Computed values

When HfTeSe4 (space group P2/m) is calculated with r²SCAN+D4, the compression modulus is 29 GPa.
We ran DFT-r2SCAN on Sr3CrN4 (space group No. 61) and found that its compression modulus is 72 GPa.
We ran r²SCAN+rVV10 on Fe3Al2Ge (space group No. 194) and found that its compression modulus is 147 GPa.
We ran DFT-r2SCAN on Pd23HgSb12Te12 (space group R3) and found that its compression modulus is 104 GPa.
We ran r²SCAN+U+rVV10 on Na2Ni3O5 (space group No. 12) and found that its compression modulus is 135 GPa.
When La4Ir6O19 (space group No. 197) is calculated with DFT-r2SCAN, the compression modulus is 137 GPa.
We ran r²SCAN+U on MgMo2O7 (space group P21/c) and found that its compression modulus is 33 GPa.
We ran r²SCAN+rVV10 on Ta5W3 (space group No. 123) and found that its compression modulus is 244 GPa.
We ran DFT-r2SCAN on D024 HfPd3 and found that its compression modulus is 196 GPa.
When TaW7 (space group No. 229) is calculated with DFT-r2SCAN, the compression modulus is 309 GPa.
When HoSc2Fe9 (space group No. 166) is calculated with DFT-r2SCAN, the compression modulus is 118 GPa.
When Ti15WS32 (space group No. 166) is calculated with DFT-r2SCAN, the compression modulus is 53 GPa.
When Y2Mo3Ge4 (space group No. 62) is calculated with DFT-r2SCAN, the compression modulus is 148 GPa.
When ordered ZnTe0.5S0.5 (space group No. 33) is calculated with r²SCAN+rVV10, the compression modulus is 64 GPa.
When ScInS3 (space group No. 36) is calculated with r²SCAN+rVV10, the compression modulus is 40 GPa.
We ran DFT-r2SCAN on Mg4Ta2O9 (space group No. 158) and found that its compression modulus is 168 GPa.
We ran DFT-r2SCAN on RbNa3Li12Si4O16 (space group No. 87) and found that its compression modulus is 77 GPa.
When IrWSb4C6O6F26 (space group No. 1) is calculated with r²SCAN+rVV10, the compression modulus is 15 GPa.
When Sr16Ni15RuO48 (space group No. 1) is calculated with r²SCAN+U, the compression modulus is 93 GPa.
We ran DFT-r2SCAN on Pd3Ag2S (space group No. 213) and found that its compression modulus is 124 GPa.
We ran DFT-r2SCAN on Fe3NiP2 (space group No. 38) and found that its compression modulus is 182 GPa.
When InTe2 (space group P-3m1) is calculated with r²SCAN+rVV10, the compression modulus is 51 GPa.
When Bi3InO6 (space group No. 148) is calculated with r²SCAN+rVV10, the compression modulus is 78 GPa.
We ran r²SCAN+U on MnAlF5 (space group Cmcm) and found that its compression modulus is 96 GPa.
When Sr3InP3 (space group No. 62) is calculated with r²SCAN+rVV10, the compression modulus is 46 GPa.
We ran DFT-r2SCAN on hexagonal YGaO3 (space group No. 185) and found that its compression modulus is 174 GPa.
We ran r²SCAN+rVV10 on KCrZrS4 (space group P2/m) and found that its compression modulus is 39 GPa.
We ran DFT-r2SCAN on Ag2CdSiSeS3 (space group No. 1) and found that its compression modulus is 54 GPa.
When Sc16O15 (space group No. 166) is calculated with r²SCAN+rVV10, the compression modulus is 186 GPa.
We ran DFT-r2SCAN on YRu2O6 (space group No. 162) and found that its compression modulus is 166 GPa.
We ran DFT-r2SCAN on Hf8Ti2FeSb5 (space group No. 97) and found that its compression modulus is 129 GPa.
We ran r²SCAN+rVV10 on LaSc2Te4 (space group No. 63) and found that its compression modulus is 56 GPa.